{"compound": "CuMoO3", "space_group": "P-1, #2", "method": "r²SCAN+U", "maximum local magnetic moment [μ_B]": 0.97, "μ_0M_s [T]": 0.20}
{"compound": "Fe3Pd5Al", "space_group": "C2, #5", "method": "r²SCAN", "magnetization M [Bohr magnetons per atom]": 1.15}